DFT results

Q: What does r2SCAN+rVV10 give for the ligand transfer F* + HCOOH → HCOO* + HF, which hands HCOO to a top Al atom (originally bonded to 3 O and 3 F) on fluorinated α-Al2O3(0001) with 15.3 F/nm² (A = 1.37 nm² per surface cell) (remark: the ligand ends on another atom)?
A: The O-Al distance in the product between the atoms that were meant to bond is 3.57 Å.